Calculated properties

MACE-MPA-0+D3(BJ) (machine-learned potential) gives BiSSbTe₂ in No. 160 a volume of 30.1 Å³ per atom.